Simulation summary

HSE06-D3(BJ)//r2SCAN+rVV10 with a ωB97M-V cluster correction predicts that the reaction O-Ge(OEt)3* + NH3 → O-Ge(NH2)(OEt)2* + EtOH (co-reactant's ligand exchange; following O-H* + Ge(OEt)4 → O-Ge(OEt)3* + EtOH; the grafted Ge is bonded to one O of the surface) on α-cristobalite SiO2(101) slab with 4.9 single Si–OH groups per square nanometer of surface (cell area 1.63 nm²) (remark: not checked against measurements) has an energy of adsorption of the unreacted species (exothermic taken as negative) of -0.73 eV, an overall reaction energy ΔE (isolated reactants → isolated products) of 0.51 eV, a ΔE (separated reactants → adsorbed products, before desorption) of -0.33 eV and an energy of desorption of the volatile reaction product of 0.84 eV.